First-principles data

ωB97M-V/SMD//B3LYP-D4 gives the aqueous cleavage of the Si-O bond of Si-OH at a corner of the cage Si4O6, whose other corners bear H (a cluster model of SiO2) by HF2⁻ (3 additional explicit H₂O, etchant at 1 mol L⁻¹, associative reaction path) (remark: this method missed its lab check) an E_elec(RC) rel. to isolated reactants of -50.5 kJ mol⁻¹, an E_elec rel. to isolated reactants (TS1, Si-F formation/H transfer) of -26.9 kJ mol⁻¹, an electronic energy ΔE of the first intermediate (an adduct) with the separated reactants as zero of -64.8 kJ mol⁻¹, an electronic energy of the second transition state relative to the separated reactants (Si-O forms and H transfer) of -39.8 kJ/mol, a ΔE_elec of INT2 (adduct) vs. separated reactants of -64.6 kJ mol⁻¹ and an electronic energy of transition state 3, where the silicon–oxygen bond breaks and hydrogen is transferred, relative to infinitely separated reactants of -39.7 kJ mol⁻¹.
LAK on r2SCAN geometries gives a Zn atom (bonded to 4 O at 1.94 to 2.05 Å) in non-crystalline InGaZnO4 (defect-free, melt-quenched sample 1) (remark: such values missed their lab check; a learned potential made the glass) a ⁶⁷Zn quadrupole coupling C_Q (eQV_zz/h) of -17.6 MHz.
HSE06-D3(BJ)//r2SCAN+rVV10 with a ωB97M-V cluster correction predicts that the etch step (*Ge)GeF3 + HCl(g) → *GeH + GeClF3(g) (HCl breaking the last Ge-Ge back bond; once the site has reacted with 2 HF) on hydrogen-passivated Ge(100)-2×1 surface with one hydrogen atom on each dimer atom (cell area 1.28 nm²) (remark: r2SCAN+rVV10 missed its lab check on barriers; a better way to the gas may need less; other bonds change too) has a maximum energy increase from any state to any later state along the reaction path, counting desorption of 2.06 eV.
PBE0-D3(BJ) gives gaseous CuF a Cu-F bond length (central atom to ligand) of 1.744 Å, a partial charge on the central Cu from IAO population analysis of 0.72 e and a Bader charge of the central Cu atom of 0.69 e.
r2SCAN meta-GGA predicts that the Al3Sc(111)/Ti-terminated TiN(111) coincidence interface with an interstitial F atom (one solute atom per 0.87 nm², with TiN strained -3.4% and -3.4% to fit a 1:4 surface-cell match at 0° rotation) (remark: this method missed its lab check; an idealized interface, with no sites tried inside the TiN; the conductor would break within itself first) has a ΔW_sep per solute atom (Rice-Wang), solute on the Al3Sc fracture surface, negative for embrittlement of -1.83 eV and a change in work of separation per unit area, solute on the Al3Sc fracture surface of -0.34 J m-2.
r2SCAN on r2SCAN+rVV10 geometries gives an N atom (bonded to 2 C and Si; one of 2 alike) of gaseous bis(dimethylamino)dimethylsilane (SiMe2(NMe2)2) (isolated molecule) a ground-state partial charge on N from Bader analysis of -1.56 e and an atoms-in-molecules (AIM) charge on N with the core vacancy present and its charge counted of -1.32 e.
transition-state theory on r2SCAN+rVV10 gives the reaction H2 → H* + H* on amorphous WO3 with 4.1 OH per nm² (a model of tungsten's native oxide) (1.46 nm² cell, gas at 10 Pa) (remark: this method missed its lab check on barriers; one patch of a glass that a learned potential made; the product can fall back, so it assumes a further step that takes 1 s; with estimated vibrations) a log10 of the site-normalised net rate (s⁻¹) at 150 °C, parallel reactions not considered of -22.4, a log10 of the site-normalised net rate (s⁻¹) at 250 °C, parallel reactions not considered of -20.0, a log10 of the site-normalised net rate (s⁻¹) at 350 °C, parallel reactions not considered of -18.5 and a log10 of the site-normalised net rate (s⁻¹) at 450 °C, parallel reactions not considered of -17.3.
scalar-relativistic r2SCAN predicts that a pair of neutral C and Si atoms in vacuum (spin-polarized (unrestricted), lowest state found) has a twice the total spin projection (2S_z) at 0.3 Å of 0.00, a twice the total spin projection (2S_z) at 0.35 Å of 0.00, a twice the total spin projection (2S_z) at 0.4 Å of 0.00, a twice the total spin projection (2S_z) at 0.45 Å of 0.00, a twice the total spin projection (2S_z) at 0.5 Å of 0.00 and a twice the total spin projection (2S_z) at 0.6 Å of 0.00.
r2SCAN ΔSCF on r2SCAN+rVV10 geometries gives an F atom (in F2N; bonded to N; one of 2 alike) of reacted NF3 (split into CH3F2N (with CH3 from the slab, with no bond to the surface) and F (on Si)) on low-cristobalite SiO2(101) with surface Si–CH3 species at an areal density of 4.9 nm⁻² (θ = 0.61 nm⁻²) (remark: its lab check passed, but had no case like this; other products may be lower) a binding energy Eb of the fluorine 1s level with respect to the vacuum level of the surface without adsorbates (calibrated to one measured line) of 691.97 eV.
r2SCAN+rVV10 gives single Cd atom on unsupported 1H-phase WSe2 monolayer with one W atom removed (remark: not checked against measurements; the atom falls into the opening, which then holds it; a hop in from further out wasn't calculated; leaving the opening costs more) a permeation barrier through the sheet from the upper side, relative to the adsorption site where the atom lands of 0.00 eV and a through-layer migration barrier for an atom landing on the lower face, relative to its landing site of 0.00 eV.
r2SCAN meta-GGA predicts that Ag on Ga's site in β-Ga2O3 (C2/m) (on the Ga site with 6 O neighbours at a mean 2.00 Å, net spin 0 μB at charge +2 and 1 μB at charge +1) (remark: one charge would lose its carrier to a band; from an extrapolated curve; such barriers missed their lab check, and real ones can be far lower) has an electron capture barrier from Marcus theory (initial charge state +2) of 2.40 eV.
rev-vdW-DF2 predicts that the reaction CH3NCH* → CH2NCH* + H* on Ir(111) has a C-H bond length in the transition state (breaking bond) of 1.57 Å, a TS imaginary mode frequency with a frozen slab (absolute value) of 824 cm^-1, a net Bader charge of the adsorbate at the transition state of -0.26 e and a ΔZPE‡ (forward) of -0.18 eV.